Compound; Symmetry; System; Theory; Result
N1 Ti1 Zn1 Zr1; #10; -; AM05; electronic DOS in a window of about ±0.4 eV centered on the Fermi energy 0.564 states/eV per atom
Ba2 Ga3 In2 Si3; #5; -; DFT-PBEsol; "electronic DOS in a window of about ±0.4 eV centered on the Fermi energy 0.341 states/eV per atom; ΔH_mix relative to BaGa3In (I4mm) and BaSi3In (I4mm) 19.76 meV per atom"
O1 S1 Te2 Zn4; #111; -; DFT (LDA); electronic DOS in a window of about ±0.4 eV centered on the Fermi energy 0.160 states/eV per atom
PtAg3; Pm-3m; -; DFT-HSE06; electronic DOS in a window of about ±0.4 eV centered on the Fermi energy 0.223 states/eV per atom
ordered Hf3Te0.5Se1.5; #38; -; r2SCAN+rVV10; electronic DOS in a window of about ±0.4 eV centered on the Fermi energy 0.354 states/eV per atom
Au2 Be1 Ge1 O4; #82; -; vdW-DF3-opt2; electronic DOS in a window of about ±0.4 eV centered on the Fermi energy 0.504 states/eV per atom
C4 Ta1 Ti2 V3; #5; -; r2SCAN+SOC; "electronic DOS in a window of about ±0.4 eV centered on the Fermi energy 0.426 states/eV per atom; ΔH_mix relative to TiTa2C2 (Immm) and TiV2C2 (Immm) 18.47 meV per atom"
Te4 W3; #176; +3% uniaxial deformation along [1-100]; SOGGA; "electronic DOS in a window of about ±0.4 eV centered on the Fermi energy 0.570 states/eV per atom; strain energy 5.852 meV per atom; uniaxial normal stress (compression negative) 2.594 GPa"
As1 Sb2 Sn1; #25; -; DFT-HSE06; electronic DOS in a window of about ±0.4 eV centered on the Fermi energy 0.358 states/eV per atom
Ti2ZrVGe2; P-4m2; -; TM; "electronic DOS in a window of about ±0.4 eV centered on the Fermi energy 0.820 states/eV per atom; ΔH_mix relative to TiVGe (P4/nmm) and TiZrGe (P4/nmm) 35.06 meV per atom"
Ca4Cu4SbAs3; I4mm; -; DFT-r2SCAN; electronic DOS in a window of about ±0.4 eV centered on the Fermi energy 0.083 states/eV per atom
Pd5 Sn7; #107; -4.5% uniaxial deformation along [100]; r2SCAN+SOC; electronic DOS in a window of about ±0.4 eV centered on the Fermi energy 0.345 states/eV per atom